First-principles data

[r²SCAN+rVV10] trigonal Rb3Sr2CaCl9 (No. 164): mean electron effective mass = 0.45 electron masses
[r2SCAN] CuScSnS4 (Imma): mean Bader basin volume (Cu) = 14.5 Å³, mean Bader basin volume (Sc) = 10.0 Å³, mean Bader basin volume (Sn) = 14.8 Å³, mean Bader basin volume (S) = 25.9 Å³